Simulation summary

compound	symmetry	system	functional	remark	result
AmOCl(100) surface	P4/nmm, #129	thickness t = 3.9 Å	PBEsol+U	-	CBM depth below vacuum 4.1 eV
In2Ga5Sb7	Cm	-	N12	-	formation energy from the elements -0.1 eV atom⁻¹
KGaH2	Cmcm	(001) surface, 13.5 Å film	LDA	doubtful: it includes the strain energy of another functional's geometry	surface energy per unit area 0.7 J m⁻²
alpha-RhBi2(010) surface	-	thickness t = 10.2 Å	PBEsol	-	surface energy per unit area 0.9 J m⁻²